A 2D sheet of cadmium bromide (P6<sub>3</sub>mc) (number of layers: 4) was studied in mTASK, where its electron affinity equals 2.7 eV.